| Compound | Functional | Remark | n-type SBH [eV] | p-type SBH [eV] |
|---|---|---|---|---|
| interface between NbIr3 and 3C-SiC (110) | r²SCAN with HSE06 band edges | this method failed its lab check | 0.77 | 1.46 |